* Al_In near the a-HfO₂/a-In₃GaZn₂O₈ interface, 3.3 Å into the amorphous In3GaZn2O8 from interface 1: TASK (remark: one site in one model; shallow levels aren't counted) stable charge across the gap of amorphous In3GaZn2O8 0.00 e
* an O vacancy near the interface of amorphous Al2O3 on amorphous In3GaZn2O8, 3.3 Å into the amorphous Al2O3 from interface 1, at a site bonded to 4 Al: TASK (remark: one site in one model; shallow levels aren't counted; a lower structure may be missing) stable charge across the gap of amorphous In3GaZn2O8 2 e